Simulation summary

| formula | system | functional | remark | reaction energy for separately adsorbed reactants and products [eV] |
|---|---|---|---|---|
| the reaction CH3CH2OH* → CH2CH2OH* + H* on Mo(110) precovered with 5.3 Br per nm² | 1.12 nm² cell | RPBE//rev-vdW-DF2 | not checked against measurements; the layer rearranges into a higher form than its reference, and a lower one may exist | 0.55 |
| W(110): AlH₂(N(CH₃)₃)* -> AlH(N(CH₃)₃)* + H* | - | r2SCAN+rVV10//rev-vdW-DF2 | this method puts whole depositions too far uphill | -0.25 |